Within r2SCAN, rhombohedral Ga3Co3O8 [No. 166] is found to have an E_form of -1.68 eV atom⁻¹.
Within r2SCAN+rVV10, trigonal MgLi2Se2 [No. 164] is found to have an E_form of -1.42 eV atom⁻¹.
Within PBEsol, trigonal Ag3Cs2 [No. 164] is found to have an E_form of 0.04 eV atom⁻¹.
Within r2SCAN+rVV10, orthorhombic WTaHfSb [No. 63] is found to have an E_form of -0.25 eV atom⁻¹.
Within r2SCAN, hexagonal WTi3C4 [No. 194] is found to have an E_form of -0.80 eV atom⁻¹.
Within r2SCAN, RuBeGe [P4/nmm] is found to have an E_form of -0.17 eV atom⁻¹.
Within r2SCAN, rhombohedral Ga2BeO4 [No. 148] is found to have an E_form of -2.33 eV atom⁻¹.
rhombohedral BaSiF6 [No. 148] was studied in r2SCAN, where its E_form equals -3.84 eV atom⁻¹. In the lab, BaSiF6 (R-3m) shows a formation enthalpy of -2894 kJ/mol (298 K).